compound; space group; method; remark; result
Cd2 O4 Ti1; Fd-3m, cubic; DD-RSH-CAM with spin-orbit coupling; -; calculated Eg 4.94 eV
Al1 Cu1 Fe1; P4/nmm, tetragonal; r2SCAN+rVV10; -; "calculated density 6.63 g/cm3; energy relative to competing phases 27 meV atom⁻¹; cohesive energy 4.47 eV/atom; electronic density of states at the Fermi level N(EF) 0.43 per eV per atom"
Cu1 Ga1 Mg2 S4; I-42m, tetragonal; r2SCAN+rVV10; -; "calculated density 3.16 g/cm3; energy relative to competing phases 54 meV atom⁻¹; cohesive energy 4.04 eV/atom"
alpha-zirconium disulfate; -; G0W0@r2SCAN, before the exciton; -; calculated fundamental gap from G0W0 without electron–hole interaction 6.70 eV
Ru1 Sc1 Zn2; Fm-3m, cubic; r2SCAN; -; magnetization M 0.00 μB/atom
In31 N32 Sn1; Pm-3m, cubic; r2SCANh; -; volume 12.5 A^3/atom
Ag1 Ba2 O4 Sc1(101); P4/mmm, tetragonal; band alignment in G0W0 (on r2SCAN's bands); about 1.1 eV more on a face of like energy; "IP (G0W0) 5.20 eV; G0W0 electron affinity of the most stable surface 1.82 eV"
O13 P3 W2; P2_1/c, monoclinic; r2SCAN+U; -; volume 15.6 A^3/atom